Computed values

| Formula | Symmetry | System | Functional | Remark | Result |
|---|---|---|---|---|---|
| Mo$_{6}$LiS$_{8}$ | R-3 | r2SCAN-relaxed structure | r2SCAN | - | ρλ along the a axis at constant λ 37.1 ×10⁻¹⁶ Ω m²; ρ₀λ product along c (constant mean free path approximation) 27.2 ×10⁻¹⁶ Ω m²; ρ$_{0λ}$ from the directionally averaged conductivity in the constant-mean-free-path approximation 33.1 ×10⁻¹⁶ Ω m² |
| RuLu$_{3}$ | Pnma | r2SCAN cell and atomic positions, with b > a > c | PBEsol | - | ρλ along the a axis at constant λ 46.9 ×10⁻¹⁶ Ω m²; ρ₀λ product along b (constant mean free path approximation) 29.1 ×10⁻¹⁶ Ω m²; ρ₀λ product along c (constant mean free path approximation) 37.4 ×10⁻¹⁶ Ω m²; ρ$_{0λ}$ from the directionally averaged conductivity in the constant-mean-free-path approximation 36.4 ×10⁻¹⁶ Ω m² |
| PdScGe | P-62m | r2SCAN-relaxed structure | r²SCAN + SOC | - | ρλ along the a axis at constant λ 18.9 ×10⁻¹⁶ Ω m²; ρ₀λ product along c (constant mean free path approximation) 10.4 ×10⁻¹⁶ Ω m²; ρ$_{0λ}$ from the directionally averaged conductivity in the constant-mean-free-path approximation 14.8 ×10⁻¹⁶ Ω m² |
| Nb$_{3}$PbS$_{6}$ | P6$_{3}$/mcm | r2SCAN-relaxed structure | PBEsol | - | ρλ along the a axis at constant λ 26.3 ×10⁻¹⁶ Ω m²; ρ₀λ product along c (constant mean free path approximation) 496 ×10⁻¹⁶ Ω m²; ρ$_{0λ}$ from the directionally averaged conductivity in the constant-mean-free-path approximation 38.5 ×10⁻¹⁶ Ω m² |
| Heusler Pd2ZrAl | Fm-3m | - | TASK | not checked against measurements; the lattice has imaginary phonons at 295 K in one or more functionals | ρ₀λ product (constant mean free path approximation) 10.9 ×10⁻¹⁶ Ω m² |
| CuLi$_{2}$P | P6$_{3}$/mmc | r2SCAN-relaxed structure | LAK | - | ρλ along the a axis at constant λ 42.3 ×10⁻¹⁶ Ω m²; ρ₀λ product along c (constant mean free path approximation) 141 ×10⁻¹⁶ Ω m²; ρ$_{0λ}$ from the directionally averaged conductivity in the constant-mean-free-path approximation 55.2 ×10⁻¹⁶ Ω m² |
| NiAs-type PtBi | P63/mmc | - | HSE06 | not checked against measurements | ρλ along the a axis at constant λ 8.86 ×10⁻¹⁶ Ω m²; ρ₀λ product along c (constant mean free path approximation) 12.7 ×10⁻¹⁶ Ω m²; direction-averaged ρ₀λ product (constant mean free path approximation) 9.86 ×10⁻¹⁶ Ω m² |
| LiLaSn2 | Cmcm | r2SCAN structure, axes c < a < b | PBEsol | - | ρλ along the a axis at constant λ 24.5 ×10⁻¹⁶ Ω m²; ρ₀λ product along b (constant mean free path approximation) 72.6 ×10⁻¹⁶ Ω m²; ρ₀λ product along c (constant mean free path approximation) 24.1 ×10⁻¹⁶ Ω m²; ρ$_{0λ}$ from the directionally averaged conductivity in the constant-mean-free-path approximation 31.2 ×10⁻¹⁶ Ω m² |